Simulation summary

r²SCAN+U gives ZnFeSnO4 (zinc iron tin oxide) (Imma) a Zn–O nearest-neighbor distance of 1.98 Å, a Sn–O nearest-neighbor distance of 2.04 Å and a Fe–O nearest-neighbor distance of 2.12 Å. r²SCAN+rVV10 gives C4H12O14P2Zn (P-1) an rms vibrational amplitude of zinc along a single axis at T = 0 K of 0.046 Å, an rms vibrational amplitude of hydrogen along a single axis at T = 0 K of 0.134 Å, an rms vibrational amplitude of carbon along a single axis at T = 0 K of 0.064 Å, an rms vibrational amplitude of phosphorus along a single axis at T = 0 K of 0.045 Å and an rms vibrational amplitude of oxygen along a single axis at T = 0 K of 0.070 Å.